Simulation summary

compound & space group & method & remark & lowest plasmon excitation energy (polarization-averaged or polarized along the best-conducting direction) [eV] \\
\hline
BaPd5 & P6/mmm & r2SCAN, for the best-conducting or the mean polarisation & above a zero of ε1 at 0.98 eV that is too damped to count & 7.39 \\